[HSE06 on r²SCAN geometries] amorphous In-Zn-O with In:Zn = 2:1, In atom (bonded to 5 O; to 6 O without the defect; 2.51 Å from the defect) at an O vacancy holding one H (charge +1; as H on metal; the missing O was bonded to 4 In and 1 Zn; nearest metals Zn at 2.1 Å, In at 2.3 Å, In at 2.3 Å, In at 2.5 Å and In at 2.7 Å) (remark: such values missed their lab check, which had only other elements; a learned potential made the glass): indium-115 quadrupolar coupling C_Q = -301 MHz
[harmonic transition-state theory on r²SCAN+rVV10//rev-vdW-DF2] acac-release step SiH₂OC(CH₃)(CHC(CH₃)(O))* ⟶ acac* + SiH₂* at the Ir(100) surface, acac: acetylacetonate (remark: the same calculation in rev-vdW-DF2 missed its lab check on barriers; the saddle is mainly another motion than the bond's breaking; further bonds break past the saddle): log10(k_f/s⁻¹) at 200 °C = 11.0, log10(k_f/s⁻¹) at 300 °C = 11.3, log10(k_f/s⁻¹) at 400 °C = 11.6, common logarithm of the rate constant of the back reaction in s⁻¹ per site, at 300 °C and unit coverages = 10.3
[DFT-r2SCAN] InGaZnO4 (R3m) with I on 2.78% of the O sites (1.4×10²¹ cm⁻³), crystal with Ga and Zn in separate layers, periodic array of neutral dopants, site beside 1 Ga and 3 Zn, at the undoped r2SCAN lattice, no spin-orbit coupling (remark: the same calculation in HSE06 missed its lab check): electron effective mass from the plasma frequency = 0.465 m0, unscreened plasma frequency = 2.01 eV
[PBE0-D3(BJ)/SMD//B3LYP-D4] nucleophilic cleavage of the Si–O bond in Si(OH)₃-OH by aqueous F⁻, explicit solvation by 6 further H2O, 1 mol dm⁻³ etchant, by an associative mechanism (remark: this method missed its lab check): ΔG‡(25 °C, largest rise from reactants or any earlier minimum) = 67.1 kJ mol⁻¹, log10(k_Eyring/s⁻¹) per bond at 25 °C with 1 mol/L etchant = 1.0
[LAK on r²SCAN geometries] Nb-substituted α-Ga₂O₃ (R-3c, 1.56% Nb on the Ga site, 6.5×10²⁰ cm⁻³), periodically repeated neutral dopants, lattice constants fixed at the undoped r2SCAN values, no SOC (remark: not checked against measurements; dopant states pin the Fermi level, so the carrier count is an estimate): second-lowest majority-spin Nb d conduction-band level, mean energy above the VBM = 4.98 eV, E_min − E_VBM of the second-lowest majority-spin Nb d level in the conduction band = 4.96 eV, top of the next-to-lowest majority-spin-channel Nb d band inside the conduction band, referenced to the VBM = 4.98 eV, occupation of the second-lowest Nb-d state within the conduction band (majority-spin channel) = 0.0 %, second-lowest majority-spin Nb d conduction-band level weight on Nb = 79 %
[rev-vdW-DF2] reaction Al(iPr-amd)(CH₃)₂* → Al(CH₃)₂* + iPr-amd* on Al-terminated NiAl(100), iPr-amd: N,N'-diisopropylacetamidinate (remark: this method missed its lab check): reaction barrier measured from the adsorbed reactant = 0.61 eV, energy of the activated complex relative to the reactant in the gas phase = -1.64 eV
[ωB97X-D3(BJ)] gaseous MnCp(CO)2(NH3), name: amminedicarbonyl(cyclopentadienyl)manganese: shortest center-to-ligand Mn-C distance = 1.785 Å, max. central atom-ligand distance d(Mn-C) = 2.169 Å, R_Mn–N = 2.095 Å, ∠C–Mn–C = 93 degrees, C–Mn–Cg angle (Cg = Cp ring centroid) = 123 degrees, angle C-Mn-N = 94 degrees
[HISS] cubic ZnTe (space group F4̄3m, No. 216), Ge_Zn, total spin moment of 0 μB in the +2 charge state and 1 μB in the +1 charge state: total mass-weighted distortion ΔQ (+2/+1) = 3.38 amu^½ Å, largest shift in atomic position between the relaxed +2 and +1 charge states = 0.13 Å
[r²SCAN on r²SCAN+rVV10 geometries] hydroxylated monoclinic ZrO2(-111), with 4.5 bridging OH per nm², C atom (in C7H10NZr; bonded to 2 H, N and Zr) of the adsorbed product of the step O-Zr(C5H5)(NMe2)2* → O-Zr(C5H5)(NMeCH2)* + HNMe2 (earlier: ZrCp(NMe2)3 binds at O-H and loses NMe2 as HNMe2), coverage 0.75 per nm² (remark: the product may have lower forms): C Bader charge (ground state) = -0.03 e, Bader charge on C in the core-hole state, including the charge of the hole = -0.85 e, Bader electrons gained by the adsorbate upon core-hole creation (overestimates the charge transfer) = 0.22
[transition-state theory on RPBE//r²SCAN+rVV10] otherwise saturated H/Si(110) surface, reaction SnH3* + H* → SnH2* + H2(g) (elimination from an adsorbed fragment; the group's H leaves with the other site's H) at two bonded surface atoms (Ge-SnH3 and Ge-H), periodic cell with a 1.25 nm² cross section (remark: not checked against measurements): log10 of the first-order rate constant for barrier crossing in 1/s at 400 °C = 3.1, log10 of the first-order rate constant for barrier crossing in 1/s at 600 °C = 5.4, log10 of the first-order rate constant for barrier crossing in 1/s at 800 °C = 6.8, log10 of the first-order rate constant for barrier crossing in 1/s at 1000 °C = 7.8
[r²SCAN+rVV10] (110) surface of germanium with every outermost atom terminated by a single hydrogen atom, etch step (*Ge)(*GeH)2Ge• + CH3F(g) → (*Ge)(*GeH)2GeF + CH3(g) (the dangling bond taking F from CH3F), periodic slab with a lateral area of 1.36 nm²: Δμ_⊥ per cell (initial surface → TS, outward positive) = 0.22 e Å, charge q on the reacting Ge at the TS geometry by Hirshfeld partitioning = 0.10 e, charge q on the reacting C at the TS geometry by Hirshfeld partitioning = -0.03 e, charge q on the reacting F at the TS geometry by Hirshfeld partitioning = -0.17 e, change in supercell dipole along the outward surface normal, from the pre-reaction surface to the post-reaction surface free of gaseous products = -0.14 e Å
[LC-ωPBE-D3(BJ)/SMD//B3LYP-D4] OH⁻-induced rupture of the Si-O linkage in the SiH(GeH₃)₂-OH cluster (a model of SiGe) in aqueous solution, explicit solvation by 3 further H2O, 1 mol dm⁻³ etchant, by an associative mechanism (remark: this method missed its lab check): ΔG(separated reactants → reactant complex) at 25 °C = -13.4 kJ mol⁻¹, Gibbs free energy of the first transition state (Si-O bond formation) relative to the separated reactants at 25 °C = 41.9 kJ mol⁻¹, Gibbs free energy of the intermediate (adduct) relative to the separated reactants at 25 °C = 14.2 kJ mol⁻¹, ΔG‡ of the second TS (Si–O scission with H transfer, 25 °C) measured from the separated reactants = 45.0 kJ mol⁻¹, ΔG of the product complex vs. separated reactants (25 °C) = -12.4 kJ mol⁻¹
[HSE06 on r²SCAN geometries] diamond-cubic Si (Fd-3m) with 3.12% of its atoms replaced by Be (1.5×10²¹ cm⁻³), periodically repeated neutral dopants, lattice constants fixed at the undoped r2SCAN values, no SOC (remark: not checked against measurements): zone-folding-corrected Fermi velocity ratio v_F(doped)/v_F(undoped band) = 1.01, unfolded-band spectral weight at k_F = 75 %, Be-derived fraction of the band at the Fermi level E_F = 4.9 %, pre-doping band weight on the replaced atom at E_F = 3.1 %
[HSE06 band edges on the r²SCAN+rVV10 line-up] shorted metal-ferroelectric-metal structure of Pca2_1 Hf₀.₅Zr₀.₅O₂(001) with N-terminated HfN(111) as top and bottom electrodes, single-domain ordered-alloy slab with 8 cation planes, rock-salt-structured HfN strained to match it, abrupt contacts, P = 0 for cubic fluorite (remark: this method missed its lab check; the electrode is strained by up to 5.3%; an electrode reconstructed; sensitive to spin): n-type Schottky barrier with polarisation pointing away from the interface = 1.72 eV, electron Schottky barrier height with polarization pointing toward the interface = 0.98 eV, depth of the valence-band maximum below the electrode Fermi level (P away from the interface) = 4.00 eV, Schottky barrier for holes Φ_Bp (P toward the contact) = 4.75 eV
[DFT-r2SCAN] cubic GaP, N_P-Hᵢ complex, charge -1, C2v symmetry, local vibrational mode: the 2nd highest of 6 (remark: the cell may be too small): KE(defect H)/KE(mode) = 0.96, KE(defect N)/KE(mode) = 0.03, angle of the mode eigenvector to a ⟨100⟩ axis at the defect's hydrogen atom = 1 degrees
[DFT-HSE06] anatase TiO₂, F_O-Y_Ti complex, charge +1, spin 1/2, about C2v symmetry, nucleus: O with 3 Ti at 1.92 to 1.99 Å, 2.69 Å from the atom with the most spin, mean of 4 alike (remark: a lower, rearranged state exists): ¹⁷O A_iso = -9.53 MHz, anisotropic ¹⁷O hyperfine coupling constant b (A∥ = a + 2b) = -6.26 MHz, net spin within the atom's Voronoi cell = 0.035 electrons, net s-electron spin within the atom's projector augmented-wave sphere = 0.001 electrons, p contribution to the site's PAW-sphere spin magnetisation = 0.031 electrons
[DFT-r2SCAN] amorphous InGaZnO₄ (a-InGaZnO₄), O atom (bonded to 2 Ga and 1 Zn; 2.82 Å from the defect) at an O vacancy holding one H (charge -1; as H on metal; the missing O was bonded to 1 Ga and 3 Zn; nearest metals Zn at 1.6 Å, Zn at 1.8 Å, Ga at 1.9 Å, Zn at 2.0 Å and In at 3.4 Å) (remark: such values missed their lab check; a learned potential made the glass; metals trap two of the electrons, and in HSE06 such forms are almost never as stable as charge +1): ¹⁷O C_Q = 3.10 MHz, η_Q = 0.73
[RPBE ΔSCF on r²SCAN+rVV10 geometries] bare Co(0001) slab, C atom (bonded to 3 H and C; one of 3 alike) of intact adsorbed GaEt3, 1.19 nm⁻² coverage (remark: not checked against measurements; at best metastable, as a reacted form is lower): C 1s CLS (reference: C bonded to 3 H and C in gas-phase Et3Ga, work function φ of the adsorbate-free surface added) = -1.25 eV
[LAK on r²SCAN geometries] amorphous In-Ga-O with In:Ga = 2:1, O atom (bonded to 4 In at 2.12 to 2.36 Å), pristine structure from quench run 7 (remark: such values missed their lab check; a learned potential made the glass): ¹⁷O C_Q = 2.32 MHz
[rev-vdW-DF2] reaction Mo((CH3)3CN)2(N(CH3)2)2* → Mo(CH3C(CH2)(CH3)N)((CH3)3CN)(N(CH3)2)2* + H* on Si-terminated tetragonal MoSi2(112) precovered with 1.8 (CH3)3CN per nm², simulation cell of 1.65 nm² in the surface plane (remark: this method missed its lab check on clean surfaces' barriers; the surface itself rearranges; it binds differently on the clean surface): transition-state destabilisation relative to the clean surface, both energies referenced to the gas (positive = less stable) = 1.73 eV
[RPBE//rev-vdW-DF2] reaction Hf(CH3O)(MeCp)2(CH3)* + H* → Hf(CH3O)(MeCp)(CH3)* + MeCpH* on Si-terminated HfSi(210) (axes b < c < a), MeCpH: 1-methylcyclopentadiene (remark: this method puts whole depositions too far uphill): ΔE_rxn (species adsorbed separately) = -0.39 eV
[a mean-field microkinetic model on rev-vdW-DF2 (worse than guessing on published processes)] thermal atomic layer deposition of W on W(110) from WCl₆ and (CH₃)₃CNH₂, with WCl₆ dosed first, doses: 10 Pa for 2 s then 100 Pa for 10 s, with 5 s purges (remark: this model missed its lab check; no growth of W; that may be false, as this functional puts deposition too far uphill): net W gain per ALD cycle at a substrate temperature of 300 °C = 0.00 atoms/nm², net W gain per ALD cycle at a substrate temperature of 400 °C = 0.00 atoms/nm²
[DFT-HSE06] wurtzite GaN (space group P63mc), Ca on Ga's site, charge +1, spin 1, about Cs symmetry, nucleus: N with 3 Ga at 1.96 to 1.98 Å and 1 Ca at 2.26 Å, with the most spin, mean of 2 alike: p contribution to the site's PAW-sphere spin magnetisation = 0.492 electrons
[TASK on r²SCAN geometries] GaAlAs₂ (space group P-4m2) with 12.5% of the Al atoms replaced by Zn (1.4×10²¹ cm⁻³), ordered alloy, neutral dopants in a periodic supercell, undoped r2SCAN lattice parameters, without SOC (remark: not checked against measurements): Fermi level depth below the valence band maximum (undoped host, rigid-band approximation, same hole concentration) = 0.296 eV, D(E_F) for rigid bands of the pure host at matched hole density = 7.4e+21 per eV per cm³
[DFT-r2SCAN] amorphous In-Ga-Zn-O (In:Ga:Zn = 2:1:2), O atom (bonded to 1 In, 1 Ga and 1 Zn; 3.72 Å from the defect) at an O vacancy holding two H (charge +2; as one H on metal and a hydroxyl; the missing O was bonded to 2 In and 1 Zn; nearest metals In at 1.8 Å, Zn at 2.5 Å, Zn at 2.7 Å, In at 2.8 Å and Zn at 3.2 Å) (remark: such values missed their lab check; a learned potential made the glass; the structure isn't a minimum in HSE06; includes a lasting rearrangement of the glass): ¹⁷O C_Q = 5.66 MHz, η_Q = 0.48
[HISS] near-interface N_O in an a-SiO₂/a-InGaZnO₄ stack, 6.5 Å deep in a-InGaZnO₄, measured from interface 1 (remark: one site in one model; includes a wider rearrangement of the stack; a lower state of another sort isn't counted; an unsure charge correction; the same calculation in HSE06 missed its lab check): (+5/+4) charge transition level above the VBM of amorphous InGaZnO₄ = 1.77 eV
[rev-vdW-DF2 with HSE06 band edges] InAlP2 (space group P-4m2), Hf on Al's site, with the pure elements as reservoirs (remark: not checked against measurements): formation energy with the Fermi level at midgap = 0.78 eV, thermodynamically stable charge state at E_F = E_VBM + E_g/2 = 1 e
[PBEsol on rescaled r²SCAN geometries] trigonal Cu₂Al₃ (space group P3̄m1, No. 164), substrate-free layer, 0.41 nm thick, parallel to the (112̄0) plane, number of atomic layers: 2, T: 300 K, transport axis: [11̄00] (remark: not checked against measurements): Sharvin conductance per unit width with E_F shifted by -0.2 eV = 4.18 G₀/nm, Sharvin conductance per unit width with E_F shifted by -0.1 eV = 4.18 G₀/nm, Sharvin conductance per unit width with E_F shifted by +0.1 eV = 4.43 G₀/nm, Sharvin conductance per unit width with E_F shifted by +0.2 eV = 4.08 G₀/nm
[PBEsol ΔSCF on r²SCAN+rVV10 geometries] hydroxylated α-Al2O3(0001), with 15.3 bridging OH per nm², O atom (in C4H10AlO4; bonded to H and O; accepting an H bond from O, donating an H bond to O) of the adsorbed product of the step O-AlMe(OiPr)* + O3 → O-AlMe(OCMe2-OOOH)* (earlier: AlMe2(OiPr) monomer binds at O-H and loses Me as CH4), coverage 0.73 per nm² (remark: not checked against measurements; the product may have lower forms; less sure, as electrons probably drifted into a level that the hole pulls down): O 1s core-level shift (CLS) from O bonded to O in the free O₃ molecule = -4.36 eV
[r²SCAN+rVV10] a shorted capacitor of polar (Pca21) Hf0.5Zr0.5O2 (001) between W(110) electrodes, 8 cation planes thick, ordered alloy, bcc W strained to fit the film, abrupt single-domain model, polarization counted from cubic fluorite, polarized from bottom to top, with one O moved from the film's outermost layer into the electrode at the bottom interface, one per 79 Å², neutral cell, planes counted from the interface that the polarization points away from (remark: not checked against measurements): band shift due to the defect at cation plane 7, relative to E_F = 0.00 eV
[r²SCAN ΔSCF on r²SCAN+rVV10 geometries] α-cristobalite SiO₂(101) surface with 4.9 single silanol groups per nm², C atom (in C4H10AlO3; bonded to 2 H, C and Al; one of 2 alike) of the adsorbed product of the step O-AlEt2* + O3 → O-AlEt(CH2CH2-OOOH)* (earlier: AlEt3 monomer binds at O-H and loses Et as C2H6), 0.61 nm⁻² coverage (remark: not checked against measurements; the product may have lower forms): C 1s CLS (ref. C bonded to 2 H, C and Al in AlEt3 gas) = -0.22 eV, initial-state effect on the C 1s BE shift, referenced to C with 2 H, C and Al neighbours in gas-phase triethylaluminium = 0.36 eV, carbon 1s core-level shift, final-state component, relative to C bonded to 2 H, C and Al in gaseous triethylaluminum (TEAl) = -0.58 eV
[r²SCAN+rVV10//rev-vdW-DF2] reaction MoO2Cl2* + Si* → MoO2Cl* + SiCl* on Si-terminated Mo3Si(110) precovered with 11.8 O per nm², simulation cell of 1.35 nm² in the surface plane (remark: the same calculation in rev-vdW-DF2 missed its lab check on clean surfaces' barriers; the surface itself rearranges; the layer rearranges into a higher form than its reference, and a lower one may exist; it may split as it lands; the layer has a lower arrangement that the search missed; the barrier may be too high, as the path starts above the reactants' lowest state): E_TS − E_IS, with the reactants adsorbed separately as the initial state = 4.04 eV